Simulation summary

1. clean Ta(110), ordered monolayer of the sulfonic acid C8H18O3S (R-SO3H → RSO3* + ½ H2, R = octyl): BEEF-vdW on rev-vdW-DF2 geometries (remark: not checked against measurements; a small difference, which magnifies errors) reaction energy per added molecule (on going from 3.72 to 4.35 per nm², negative if favourable) -2.7 eV, reaction energy per added molecule (on going from 4.35 to 5.21 per nm², negative if favourable) -1.0 eV
2. ZrO2(-111) (monoclinic, clean surface), ordered monolayer of the carboxylic acid C7HF5O2 (R-COOH → RCOO* + H*, R = pentafluorophenyl, H* on a surface anion): optB88-vdW on rev-vdW-DF2 geometries (remark: not checked against measurements; a small difference, which magnifies errors) reaction energy per added molecule (on going from 2.25 to 3.38 per nm², negative if favourable) -2.8 eV